First-principles data

HSE06 gives Sc12TiCu13O26 [R-3] (remark: doubtful) a calculated widest gap in the density of states around E_F of 2.329 eV.
HSE06 gives Se_Sb in K3Ag3Sb2 [No. 166] (1 out of 8) a calculated widest gap in the density of states around E_F of 1.653 eV and a calculated HOMO-LUMO gap of 0.000 eV.